| Formula | System | Functional | Remark | Result |
|---|---|---|---|---|
| bare Co(0001) | butanethiol adsorbed, 0.84 nm² cell | r²SCAN+rVV10 | - | change in the cell's dipole moment on adsorption (positive if its positive end points outward) 0.65 e Å; adsorbate-induced work function shift -1.39 eV; zero-point energy correction to the adsorption energy 0.01 eV; ΔS_ads (harmonic, 250 °C, 1 bar) -188 J/(mol K) |
| a-HfO2 with a surface OH coverage of 6.7 per nm² | HfI4 adsorbed, 1.19 nm² cell | r²SCAN+rVV10 | one patch of a glass that a learned potential made | change in the cell's dipole moment on adsorption (positive if its positive end points outward) -1.03 e Å; zero-point energy correction to the adsorption energy 0.03 eV; ΔS_ads (harmonic, 250 °C, 1 bar) -200 J/(mol K) |
| amorphous SiO2 with 4.1 OH per nm² | (cyclopentadienyl)tris(dimethylamido)zirconium adsorbed, 1.45 nm² cell | r²SCAN+rVV10 | one patch of a glass that a learned potential made; the slab has a lower form | change in the cell's dipole moment on adsorption (positive if its positive end points outward) 0.69 e Å; zero-point energy correction to the adsorption energy 0.08 eV; ΔS_ads (harmonic, 250 °C, 1 bar) -259 J/(mol K) |
| a-Ta2O5 with a surface OH coverage of 4.7 per nm² | (benzene)(1,3-cyclohexadiene)ruthenium adsorbed, 1.27 nm² cell | r²SCAN+rVV10 | one patch of a glass that a learned potential made; the slab has a lower form | change in the cell's dipole moment on adsorption (positive if its positive end points outward) 0.03 e Å; zero-point energy correction to the adsorption energy 0.05 eV; ΔS_ads (harmonic, 250 °C, 1 bar) -195 J/(mol K) |